Calculated properties

At the LDA level, ZrSiN2O in Cc shows an energy of formation of -2.07 eV/atom.
At the TPSS level, orthorhombic In5GaP5Sb in Pmm2 (remark: doubtful: it includes the strain energy of another functional's geometry) shows an energy of formation of -0.17 eV/atom.
According to PBEsol, GaAl4N2P3 in I-4m2 has an energy of formation of -0.66 eV/atom.
At the HSE06 level, cubic intermetallic MgHfAg2 in Fm-3m shows an energy of formation of -0.04 eV/atom.
At the r²SCAN level, La2Ge2Se in R-3m shows an energy of formation of -1.38 eV/atom.
According to PBEsol, Pd2P4S5O7 in P1 has an energy of formation of -1.13 eV/atom.
According to LDA, B3As2Bi in P3m1 has an energy of formation of 0.35 eV/atom.
At the r2SCAN+rVV10 level, tetragonal intermetallic BaMgZn in P4/nmm shows an energy of formation of -0.14 eV/atom.
At the HSE06 level, tetragonal intermetallic Zr3V2Zn in P4/mmm (remark: not the ground state; doubtful: it relaxed to a cell whose proportions differ from the given one's by over 8%) shows an energy of formation of 0.06 eV/atom.
At the PBEsol level, Fe8Co2GaSn in I4/mmm shows an energy of formation of 0.02 eV/atom.
At the r²SCAN level, monoclinic W2Nb2Si3Ge in Pm shows an energy of formation of -0.13 eV/atom.
According to r2SCAN+D3(BJ)-ATM+SOC, tetragonal hafnium molybdenum vanadium carbide HfMo2VC4 in I4/mmm (remark: doubtful: it includes the strain energy of another functional's geometry) has an energy of formation of -0.34 eV/atom.